GaS, sheet / HSE03 / ionization potential 6.67 eV
HfPtSSe3, sheet / PBE (remark: doubtful) / ionization potential 5.38 eV
MgAl2S4, sheet / SCAN / ionization potential 5.57 eV
HfSeO, sheet / RPBE (remark: doubtful) / ionization potential 3.78 eV
ordered GeS0.5Se0.5, sheet, isotropic in-plane strain of +2% / WC / ionization potential 4.72 eV
BiSbS3, sheet / rev-vdW-DF2 / ionization potential 6.25 eV
BiSbTe3, sheet / PBEsol / ionization potential 5.16 eV
SnSSe, sheet / HSE06 (remark: doubtful) / ionization potential 6.83 eV
InBiSTe2, sheet / HSE06@PBE (remark: doubtful) / ionization potential 5.83 eV
BiSc2SbSe4Te2, sheet, isotropic in-plane strain of +1% / r2SCAN (remark: doubtful) / ionization potential 4.77 eV
AuCl, sheet, in the AuBr lattice / PBE / ionization potential 5.84 eV
GeSe, sheet, -2% uniaxial strain in its plane, at right angles to a shortest lattice vector / LDA / ionization potential 4.45 eV
CdTeMoO6, sheet, isotropic in-plane strain of +1% / HSE06@PBE / ionization potential 8.70 eV
CdCl2, sheet / rSCAN / ionization potential 8.42 eV
BiSb3Se4Te2, sheet, isotropic in-plane strain of -0.8% / HSE06@PBE / ionization potential 5.81 eV
NiCl2, sheet, isotropic in-plane strain of -1.2% / PBE+U / ionization potential 7.62 eV
BiSnSbTe4, sheet, uniaxial strain of +2% in the sheet plane, transverse to the shortest primitive vector / PBE / ionization potential 5.06 eV
WSSe, sheet / HSE03 / ionization potential 5.64 eV
PbO, sheet / r2SCAN / ionization potential 4.89 eV
ordered In0.5Ga0.5S0.5Se0.5, sheet / r2SCAN / ionization potential 6.23 eV
MoTe2, sheet, +2.4% biaxial strain in its plane / rSCAN / ionization potential 5.23 eV
InSe, sheet / r2SCAN+D4+SOC / ionization potential 6.20 eV
Ge2CO2, sheet / PBE+D3(BJ) / ionization potential 7.54 eV
WS2, sheet, isotropic in-plane strain of -2% / PBEsol / ionization potential 5.54 eV